Simulation summary

At the DFT-r2SCAN level, the Zn_Ru^0 defect in RuZnSn4 (I4/mcm) (24-atom host supercell) shows an average nearest-neighbor outward relaxation at the defect site of 0.059 Å and a largest displacement magnitude among host-lattice atoms of 0.075 Å.